crystal & symmetry & method & result \\
\hline
tetragonal lithium barium protactinium fluoride (Li$_2$BaPaF$_8$) & I-4 & HSE06 & calculated energy gap 3.36 eV \\
monoclinic LiBrO$_3$ & P2$_1$ & r²SCAN+rVV10 & m*$_h$ (∥ [101]) 2.2 m_e; m$_h$* (∥ b) 3.3 m_e; m*$_h$ (∥ [10−1]) 7.2 m_e \\
triclinic AgTeO$_4$ & P-1 & r2SCAN & volume per atom 13.2 Å³ per atom \\
orthorhombic V$_5$Ru$_6$Ga intermetallic & Cmmm & r2SCAN & saturation magnetic polarisation J$_s$ 0.22 T; spin polarization P at the Fermi energy 64 % \\